Calculated properties

| crystal | space group | case | functional | remark | work function φ [eV] |
|---|---|---|---|---|---|
| IrNi4Zn5 | P4/mmm | (110) surface, 4.1 Å film | DFT-LDA | - | 4.58 |
| VMoSi(101̄0) surface | P6̄2m, hexagonal | 23.0 Å thick layer | HSE | - | 4.55 |
| TaNb2Mo3 | P4/mmm | (101) surface, 9.1 Å film | GGA-PBEsol | - | 3.84 |
| La2AgSi | - | (010) film, about 9 Å thick (on the ordered crystal's own axes) | DFT-LDA | - | 3.17 |
| Ba₂NiZn(112̄0) surface | R3m, rhombohedral | 8.7 Å thick layer | WC | - | 1.35 |
| CaLaAuZn(110) surface | F4̄3m, cubic | 10.3 Å thick layer | HISS+SOC | - | 3.00 |
| PtTe | P63/mmc | (10-10) surface, 3.7 Å film | GGA-PBEsol | - | 4.63 |
| IrIn₂(100) surface | I4/mcm, tetragonal | 12.8 Å thick layer | GAM | - | 3.93 |
| Hf₃Mn₂Pd(110) surface | P4/mmm, tetragonal | 6.7 Å thick layer | HSE | - | 3.97 |
| La₄RuIr(100) surface | Cmmm, orthorhombic | 18.8 Å thick layer | DFT-LDA | - | 2.88 |
| orthorhombic RuB₂(110) surface | - | 7.3 Å thick layer | MS0 | - | 5.30 |
| ZrSeTe | - | As substituting for Se in a sheet, 1 in 12 | r2SCAN+D3(BJ)-ATM | doubtful | 5.40 |
| Au₅Cu(101̄0) surface | P6̄2m, hexagonal | 12.7 Å thick layer | r2SCAN-L | doubtful | 4.84 |
| Rh₂Sb(100) surface | Pnma, orthorhombic | 8.5 Å thick layer | GGA-PBEsol | - | 4.42 |
| MgLaIrSi₂(100) surface | I4̄m2, tetragonal | 6.2 Å thick layer | HSE03 | - | 3.71 |
| Mg2La3Ag | P4/mmm | (110) surface, 11.0 Å film | HSEsol | - | 3.07 |